DFT results

compound & space group & system & method & remark & result & measured \\
\hline
monoclinic Ba3Pd3Zn3AlSi2 & Cm & - & MACE-MPA-0 (machine-learned potential) & without LO-TO splitting & highest Γ-point phonon frequency 278 1/cm & - \\
tetragonal AgPN2 & I-42d & P = 8 GPa & r2SCAN & without LO-TO splitting & highest Γ-point phonon frequency 1138 1/cm & - \\
cubic MgHfIrGa & F-43m & - & PET-OMAD-S (machine-learned potential) & - & bulk modulus 145 GPa & - \\
cubic NaCaCdBi & F-43m & - & PET-OMAD-S (machine-learned potential) & - & bulk modulus 31 GPa & - \\
tetragonal Mg2YFe2 & I4/mmm & - & r2SCAN & without LO-TO splitting & highest Γ-point phonon frequency 311 1/cm & - \\
Zr2SnC MAX phase & - & - & r2SCAN & - & density 7.193 g cm⁻³; nearest-neighbor distance averaged over all atoms 2.511 Å; a-axis length 3.378 Å; lattice parameter c 14.64 Å; mean distance between the tin site and the 12 closest atoms 3.240 Å & density = 7.16 g/cm³ (211 MAX phase, theoretical density from lattice parameters), a = 3.358, c = 14.57 Å (211 MAX phase) \\
tetragonal NaHgSbS4 & I-4 & - & r2SCAN & - & volume 29.5 Å³/atom & - \\
hexagonal Sn2PbSi & P-6m2 & - & r2SCAN & - & density of states within about 0.2 eV of the Fermi energy 0.172 states/eV per atom & - \\
trigonal In7Sn2 & P-31m & - & HSE12s+SOC & - & volume 26.7 Å³/atom & - \\
hexagonal YSH & P-6m2 & -1.6% (11-20) biaxial strain & PBEsol & - & volume 14.2 Å³/atom & - \\
rhombohedral InGaPAs & R3m & -3% (0001) biaxial strain & PBEsol & - & lowest zone-center optical phonon frequency (negative if imaginary) 38.67 1/cm & - \\
rhombohedral In3Ga2As4Sb & R3m & +2% (0001) biaxial strain & r2SCAN & without LO-TO splitting & highest Γ-point phonon frequency 247 1/cm & - \\